Calculated properties

[r2SCAN ΔSCF on r2SCAN+rVV10 geometries] bare Mo(110), surface Mo atom (bonded to 10 Mo, and to Cl of the adsorbate; level with the adsorbate-free surface's top heavy atom; one of 2 alike) beside reacted AlMe2Cl (split into C2H6Al (on Mo) and Cl (on Mo)), coverage 0.89 per nm² (remark: its lab check passed, but had no case like this; other products may be lower): Mo 3d5/2 core-electron binding energy (CEBE) from EF on a scale anchored to one measured line = 227.73 eV, Mo 3d5/2 BE shift from the substrate signal = -0.16 eV, Mo 3d5/2 core-level shift excluding final-state screening, relative to the same line of the substrate = 0.01 eV, final-state term of ΔEB(Mo 3d5/2) relative to the substrate peak = -0.17 eV
[r2SCAN meta-GGA] MoSi2 (I4/mmm), self-supporting film (orientation (110), thickness 0.68 nm), 3-atomic-layer slab, ordered F adsorption on the top side at a coverage of 5.6 × 10¹⁴ atoms/cm²: F height above the topmost atom of the film = 1.66 Å, shortest F–Si adsorbate–substrate distance = 1.66 Å
[HSE06 on r2SCAN geometries] heavily doped GaAs (F-43m) with 3.12% substitution of Ga by Si ([Si] = 6.9×10²⁰ cm⁻³), periodic dopants in charge state q = 0, undoped lattice parameters from r2SCAN, w/o SOC (remark: not checked against measurements): relative band velocity at EF (doped/undoped, with the dopant-array band-folding correction) = 1, spectral weight retained by the unfolded band at EF = 81 %, Si-projected weight of the band at EF = 7.0 %, contribution of the replaced host atom to the band at the Fermi surface before doping = 1.9 %
[DFT (PBEsol)] B-doped wurtzite GaN with B on 8.33% of cation sites, (0001) film, 0% biaxial strain, one Ga44B4N48 SQS (remark: the same calculation in r2SCAN+rVV10 missed its lab check): high-frequency relative permittivity ε∞ perpendicular to c = 5.82, ε∞ parallel to c = 6.01
[r2SCAN on r2SCAN+rVV10 geometries] clean (0001) surface of β-Si3N4, N atom (in C9H24HfN3; bonded to 2 C and Hf, and to Si of the surface; N-C 1.50 to 1.51 Å, N-Hf 2.21 Å, N-surface Si 1.96 Å) of the adsorbed product of the step Hf(NEtMe)4 → Hf(NEtMe)3* + NEtMe*, adsorption density 0.67 nm⁻² (remark: the surface is metastable, as it has a lower form; the product may have lower forms): net Bader charge of the nitrogen atom in the ground state = -1.43 e, final-state partial charge on N from Bader analysis, including the charge of the core hole = -1.29 e, Bader electrons gained by the adsorbate upon core-hole creation (overestimates the charge transfer) = 0.23
[binary-encounter-Bethe (BEB) theory on Hartree-Fock orbitals with an ωB97M-V threshold] gaseous Si(allyl)(OMe)3, name: (allyl)trimethoxysilane (remark: not checked against measurements): electron-impact ionization rate constant (Maxwellian EEDF, Te = 2 eV) = 3.6e-16 m³/s, electron-impact ionization rate constant (Maxwellian EEDF, Te = 3 eV) = 3.1e-15 m³/s, electron-impact ionization rate constant (Maxwellian EEDF, Te = 5 eV) = 2.2e-14 m³/s, electron-impact ionization rate constant (Maxwellian EEDF, Te = 10 eV) = 1.3e-13 m³/s
[PBE0-D3(BJ)] gaseous [AlH3]2: dipole moment = 0.00 D, HOMO level = -8.61 eV, calculated H-L gap = 7.47 eV, ZPE = 113.9 kJ mol⁻¹, S°_298 = 276 J/(mol K), strongest IR band position (harmonic) = 1468 cm^-1
[HSE06 hybrid DFT] Ge_P in free-standing monolayer phosphorene (remark: not checked against measurements): formation energy when neutral (from diamond-structure Ge and black P) = 1.02 eV, formation energy when neutral (with P from the monolayer itself and the rest from the elements) = 1.03 eV
[r2SCAN meta-GGA] amorphous In-Ga-O with In:Ga = 3:1, O atom (bonded to 3 In and 1 Ga; 3.67 Å from the defect) at interstitial H (charge -1; as a hydroxyl; nearest metals In at 2.6 Å, In at 2.7 Å, In at 2.8 Å, In at 2.9 Å and In at 3.1 Å) (remark: not checked against measurements; a learned potential made the glass; it may ionize in a larger cell; metals trap two of the electrons, and in HSE06 such forms are almost never as stable as charge +1; without the cell's charged background, about 0.2 eV higher per unit of positive charge; with the core hole its sign may differ): O 1s XPS binding energy shift (initial-state approximation) referenced to the mean of all O sites in the defect-free film = 0.15 eV, initial-state contribution to the O 1s binding energy shift, referenced to the same atom with no defect present = -0.17 eV
[DFT (PBEsol)] otherwise H-terminated Si(110), band of the antisymmetric Ge-H stretch of GeH3 bonded to Ge (one mode per cell) at the reacting site before the step GeH3* → GeH* + H2(g) (at two bonded surface atoms (Ge-GeH3 and Ge-H)), 1.3 nm² per periodic cell (remark: not checked against measurements): infrared intensity per cell for polarization perpendicular to the surface = 0.2 km/mol
[r2SCAN+SOC] RhYSi (Pnma), crystal structure from r2SCAN, cell edges b, a, c in order of increasing length: ρλ along the a axis at constant λ = 29.6 ×10⁻¹⁶ Ω m², ρ₀λ product along b (constant mean free path approximation) = 15.6 ×10⁻¹⁶ Ω m², (ρ₀λ)_c, constant mean free path = 28.0 ×10⁻¹⁶ Ω m², ρλ product (constant mean free path, from the direction-averaged conductivity) = 22.5 ×10⁻¹⁶ Ω m²
[r2SCAN+rVV10 with HSE06 band edges] alpha-SnO, Co_i, dopant-favourable growth limit, μ_Co − μ_Co(elemental) = 0 eV (remark: an unsure finite-size correction; a lower state may be missing; the defect may not keep this charge in a larger cell; not checked against measurements): formation energy (charge +2, Fermi level at VBM) = 2.37 eV